DFT results

Crystal  System  Functional  Remark  Result
amorphous SiO2 with 4.1 F atoms/nm²  C atom (bonded to H, C and N; one of 2 alike) of intact adsorbed imidazole, coverage 0.69 per nm²  r2SCAN on r2SCAN+rVV10 geometries  one small patch, and a learned potential made the glass; the surface is metastable, as it has a lower form  Bader charge on C in the ground state 0.36 e; Bader atomic charge q(C) in the core-hole final state, hole charge counted -0.78 e; Bader electron gain ΔN of the adsorbate in response to core ionization (overestimates the transferred charge) 0.13; spread of the C 1s initial-state shifts across like atoms (highest minus lowest) 0.15 eV
adsorbate-free Si(100) with buckled Si-Si dimers in a p(2×2) arrangement  C atom (bonded to 2 H, O and C) of intact adsorbed EtOH, coverage 0.85 per nm²  r2SCAN on r2SCAN+rVV10 geometries  less sure, as electrons probably drifted into a level that the hole pulls down  Bader atomic charge q(C) in the core-hole final state, hole charge counted -0.64 e; Bader electron gain ΔN of the adsorbate in response to core ionization (overestimates the transferred charge) 0.26
bare Si0.5Ge0.5(100), with buckled dimers (p(2×2))  C atom (bonded to 2 C and O) of intact adsorbed hexafluoroacetylacetone (enol), coverage 0.82 per nm²  r2SCAN on r2SCAN+rVV10 geometries  one random arrangement of the alloy; less sure, as electrons probably drifted into a level that the hole pulls down  Bader atomic charge q(C) in the core-hole final state, hole charge counted -0.53 e; Bader electron gain ΔN of the adsorbate in response to core ionization (overestimates the transferred charge) 0.33
clean Si-Co-Si trilayer-terminated CoSi2(111)  C atom (bonded to O and Co) of intact adsorbed CoCp(CO)2, coverage 0.91 per nm²  r2SCAN on r2SCAN+rVV10 geometries  partly dissociated, with a bond stretched by over 18%  Bader charge on C in the ground state 1.00 e; Bader atomic charge q(C) in the core-hole final state, hole charge counted 0.34 e; Bader electron gain ΔN of the adsorbate in response to core ionization (overestimates the transferred charge) 0.91
pristine Ir(111)  C atom (bonded to H, 2 C and Ru; one of 7 alike) of intact adsorbed Ru(EtCp)2, coverage 0.98 per nm²  r2SCAN on r2SCAN+rVV10 geometries  partly dissociated, with a bond stretched by over 18%; at best metastable, as a reacted form is lower  Bader charge on C in the ground state -0.06 e; Bader atomic charge q(C) in the core-hole final state, hole charge counted -1.21 e; Bader electron gain ΔN of the adsorbate in response to core ionization (overestimates the transferred charge) 0.59; spread of the C 1s initial-state shifts across like atoms (highest minus lowest) 0.32 eV
bare Rh(111)  C atom (bonded to 3 C and Ru; C-C 1.43 to 1.49 Å, C-Ru 2.21 Å) of intact adsorbed Ru(EtCp)2, coverage 1.01 per nm²  r2SCAN on r2SCAN+rVV10 geometries  partly dissociated, with a bond stretched by over 18%  Bader charge on C in the ground state -0.08 e; Bader atomic charge q(C) in the core-hole final state, hole charge counted -1.19 e; Bader electron gain ΔN of the adsorbate in response to core ionization (overestimates the transferred charge) 0.82
pristine Ru(0001)  C atom (in C2H5; bonded to 2 H and C, and to 3 Ru of the surface; one of 2 alike) of the adsorbed product of the step ZnEt* → Zn* + Et* (earlier: ZnEt2 dissociates at its bond to Et), coverage 0.99 per nm²  r2SCAN on r2SCAN+rVV10 geometries  the product may have lower forms  Bader charge on C in the ground state -0.30 e; Bader atomic charge q(C) in the core-hole final state, hole charge counted -1.05 e; Bader electron gain ΔN of the adsorbate in response to core ionization (overestimates the transferred charge) 0.77
hydroxylated monoclinic HfO2(-111), with 2.3 terminal OH and 2.3 bridging OH per nm²  C atom (bonded to 3 H and S) of intact adsorbed MeSH, coverage 0.76 per nm²  r2SCAN on r2SCAN+rVV10 geometries  -  Bader charge on C in the ground state -0.10 e; Bader atomic charge q(C) in the core-hole final state, hole charge counted -1.14 e; Bader electron gain ΔN of the adsorbate in response to core ionization (overestimates the transferred charge) 0.15
gaseous triisopropylaluminium (Al(iPr)3)  C atom (bonded to H, 2 C and Al; one of 3 alike), isolated molecule  r2SCAN on r2SCAN+rVV10 geometries  -  Bader charge on C in the ground state -0.58 e; Bader atomic charge q(C) in the core-hole final state, hole charge counted -1.28 e
bare TiN (100) substrate  C atom (bonded to 2 H, N and C; one of 2 alike) of intact adsorbed trimethyl(pyrrolidino)silane, coverage 0.86 per nm²  r2SCAN on r2SCAN+rVV10 geometries  -  Bader charge on C in the ground state 0.36 e; spread of the C 1s initial-state shifts across like atoms (highest minus lowest) 0.11 eV
p(2×1)-O/Mo(110) (0.5 ML, threefold hollow)  C atom (bonded to 3 H and N; one of 8 alike) of intact adsorbed Sn(NMe2)4, coverage 0.89 per nm²  r2SCAN on r2SCAN+rVV10 geometries  -  Bader charge on C in the ground state 0.39 e; spread of the C 1s initial-state shifts across like atoms (highest minus lowest) 0.65 eV
amorphous Si3N4 with NH2 and NH surface densities of 4.3 and 4.3 nm⁻², respectively  C atom (bonded to H, N and C; one of 2 alike) of intact adsorbed pyridine, coverage 0.86 per nm²  r2SCAN on r2SCAN+rVV10 geometries  one small patch, and a learned potential made the glass; the surface is metastable, as it has a lower form; less sure, as electrons probably drifted into a level that the hole pulls down  Bader atomic charge q(C) in the core-hole final state, hole charge counted -0.70 e; Bader electron gain ΔN of the adsorbate in response to core ionization (overestimates the transferred charge) 0.20
amorphous Al2O3 bearing 7.2 OH groups per square nanometer  C atom (bonded to H and 2 C; one of 3 alike) of intact adsorbed pyridine, coverage 0.90 per nm²  r2SCAN on r2SCAN+rVV10 geometries  one small patch, and a learned potential made the glass; the surface is metastable, as it has a lower form  Bader charge on C in the ground state 0.12 e; Bader atomic charge q(C) in the core-hole final state, hole charge counted -1.25 e; Bader electron gain ΔN of the adsorbate in response to core ionization (overestimates the transferred charge) 0.10; spread of the C 1s initial-state shifts across like atoms (highest minus lowest) 0.34 eV
clean (010) face of orthorhombic NiSi (Pnma, shortest axis b)  C atom (bonded to O and Co, and to Ni of the surface) of intact adsorbed CoCp(CO)2, coverage 0.89 per nm²  r2SCAN on r2SCAN+rVV10 geometries  the thin slab distorts; the surface is metastable, as it has a lower form; partly dissociated, with a bond stretched by over 18%; a bond of the surface opens  Bader charge on C in the ground state 0.84 e; Bader atomic charge q(C) in the core-hole final state, hole charge counted 0.18 e; Bader electron gain ΔN of the adsorbate in response to core ionization (overestimates the transferred charge) 1.03
bare Co(0001)  C atom (in CH3; bonded to 3 H, and to 3 Co of the surface; one of 2 alike) of reacted GaMe3 (split into CH3Ga (on Co) and 2 × CH3 (on Co)), coverage 1.19 per nm²  r2SCAN on r2SCAN+rVV10 geometries  other products may be lower  Bader charge on C in the ground state -0.47 e; Bader atomic charge q(C) in the core-hole final state, hole charge counted -1.24 e; Bader electron gain ΔN of the adsorbate in response to core ionization (overestimates the transferred charge) 0.67
amorphous InGaZnO4 with 6.9 OH per nm²  C atom (bonded to 2 H and C, and to Ga of the surface) of intact adsorbed C2H4, coverage 0.86 per nm²  r2SCAN on r2SCAN+rVV10 geometries  one small patch, and a learned potential made the glass; the surface is metastable, as it has a lower form; a bond of the surface opens  Bader charge on C in the ground state -0.38 e; Bader atomic charge q(C) in the core-hole final state, hole charge counted -1.18 e; Bader electron gain ΔN of the adsorbate in response to core ionization (overestimates the transferred charge) 0.44